First-principles data

Crystal; Space group; System; Method; Result
RuSbTe4; Pm; -; r2SCAN+rVV10; "mass per unit volume 7.30 g/cc; energy above the lowest-energy combination of other phases 76 meV atom⁻¹; cohesive energy of the solid 3.44 eV atom⁻¹; electronic DOS g(EF) 0.05 per eV per atom"
Co3GaGe2; P6/mmm; double counting: fixed, bands: r2scan, kelvin: 600; r2SCAN+DMFT at 600 K with a fixed double counting, paramagnetic; "band gap of the paramagnetic state from DMFT 0.0 eV; effective mass enhancement from dynamical mean-field theory 1.50; maximum single-axis long-lived local moment of the paramagnetic phase from DMFT 0.27 μB; largest single-axis instantaneous local moment from dynamical mean-field theory 1.39 μB"
IrGdO3; Imm2; -; r2SCAN; formation energy per atom -2.1 eV atom⁻¹
Sn8SeS7; R3; light: lamp, lifetime: 1, gap: HSE06, bands: semilocal; AMSET (on r2SCAN's bands); "electron drift mobility in the PV cell 61.8 cm²/(V s); hole mobility in the cell 33.2 cm²/(V s)"
ReGaI6; P6322; -; r2SCAN+rVV10; V/N 39 Å^3/atom
Cu2YSi; Cmcm; -; r2SCAN; "mass per unit volume 6.03 g/cc; energy above the lowest-energy combination of other phases 60 meV atom⁻¹; cohesive energy of the solid 4.64 eV atom⁻¹; electronic DOS g(EF) 0.45 per eV per atom"
Rh4FeCuO8; F-43m; -; HSE06; V/N 11 Å^3/atom
ZrZn2S4; P4122; -; r2SCAN+rVV10; V/N 20 Å^3/atom
TaInO2; P21/c; -; r2SCAN; V/N 17 Å^3/atom
YMnCoSi2; I-4m2; -; r2SCAN; "G 77 GPa; E 192 GPa"
Bi2SO5; P2/c; -; r2SCAN+rVV10; magnetic moment per atom 0.0 μB per atom
Ni3MgP2; Pmmn; -; r2SCAN; formation energy per atom -0.6 eV atom⁻¹